Computed values

Crystal, Space group, Theory, Bulk modulus K [GPa]
LaHfSb, I4/mmm, r2SCAN, 74
ordered MoTe1.5Se0.5, P3m1, r²SCAN+rVV10, 42